First-principles data

At the HSE06 level, WSnSSe3 (P3m1) (at the lattice parameters of TiWSSe3) shows a D(E) averaged from about 0.2 eV below to about 0.2 eV above EF of 0.153 states/eV per atom.
According to WC, PtRh2Ru (I-4m2) (+1% [001] uniaxial strain) has a D(E) averaged from about 0.2 eV below to about 0.2 eV above EF of 1.197 states/eV per atom, an average Fermi velocity of 4.450 10⁵ m/s, an E_strain of 1.345 meV atom⁻¹ and a tension-positive uniaxial stress of 3.337 GPa.
At the PBEsol level, Sn2GaAuBa (I4mm) shows a D(E) averaged from about 0.2 eV below to about 0.2 eV above EF of 0.333 states/eV per atom, a G_VRH of 26.70 GPa, a polycrystalline Young's modulus (Hill) of 69.92 GPa, an elastic stiffness coefficient c11 of 82.21 GPa, an elastic stiffness coefficient c12 of 49.60 GPa and an elastic stiffness coefficient c13 of 49.40 GPa.
At the LDA level, Hf2Ge (I4/mcm) (shear strain of +3% between the [001] and [110] directions) shows a D(E) averaged from about 0.2 eV below to about 0.2 eV above EF of 0.404 states/eV per atom.
According to HSE06, NbWC2 (Amm2) (at the lattice parameters of WMoC2) has a D(E) averaged from about 0.2 eV below to about 0.2 eV above EF of 0.484 states/eV per atom.
At the r2SCAN+D3(BJ) level, A15 SnMo3 (under biaxial strain of -3% in the (001) plane) shows a D(E) averaged from about 0.2 eV below to about 0.2 eV above EF of 0.543 states/eV per atom, an E_strain of 49.20 meV atom⁻¹ and a mean biaxial stress (tension positive) of -17.00 GPa.
At the PBEsol level, Rh5Ag2 (I4/mmm) (uniaxial strain ∥ [001]: +3%, transverse dimensions constant) shows a D(E) averaged from about 0.2 eV below to about 0.2 eV above EF of 1.174 states/eV per atom, an E_strain of 10.90 meV atom⁻¹ and a tension-positive uniaxial stress of 7.713 GPa.
According to PBEsol, B1 indium(II) selenide has a D(E) averaged from about 0.2 eV below to about 0.2 eV above EF of 0.479 states/eV per atom and an average Fermi velocity of 8.871 10⁵ m/s.
According to r²SCAN, TiGaB (P-6m2) (+0.5% biaxial strain in the (0001) plane) has a D(E) averaged from about 0.2 eV below to about 0.2 eV above EF of 0.150 states/eV per atom, an average Fermi velocity of 3.170 10⁵ m/s, an E_strain of 0.873 meV atom⁻¹ and a mean biaxial stress (tension positive) of 2.209 GPa.
According to LDA, GaIr2Ca2Si (P4mm) has a D(E) averaged from about 0.2 eV below to about 0.2 eV above EF of 0.460 states/eV per atom.
According to HISS+SOC, GaZr2Sb3 (P-4m2) (shear strain of +2.4% between the [100] and [001] directions) has a D(E) averaged from about 0.2 eV below to about 0.2 eV above EF of 0.285 states/eV per atom, an E_strain of 3.000 meV atom⁻¹ and a shear stress τ of 1.715 GPa.
According to LDA (VWN), AlZr2Sc (P4/mmm) has a D(E) averaged from about 0.2 eV below to about 0.2 eV above EF of 1.269 states/eV per atom and an average Fermi velocity of 2.262 10⁵ m/s.
At the rVV10 level, VHf2S2Se4 (C2) shows a D(E) averaged from about 0.2 eV below to about 0.2 eV above EF of 0.459 states/eV per atom, an electron spin polarization in an energy window around EF of 85.71 % and a maximum site-projected spin moment of 1.249 Bohr magnetons.
According to HSE06, HgZr5 (P4/mmm) has a D(E) averaged from about 0.2 eV below to about 0.2 eV above EF of 1.014 states/eV per atom.
According to HSE06, In3Se (R-3m) has a D(E) averaged from about 0.2 eV below to about 0.2 eV above EF of 0.314 states/eV per atom and an average Fermi velocity of 9.693 10⁵ m/s.
At the HSE06 level, SrMgCu2Ag2 (P-3m1) (on the lattice of SrMgCu2Zn2) shows a D(E) averaged from about 0.2 eV below to about 0.2 eV above EF of 0.307 states/eV per atom.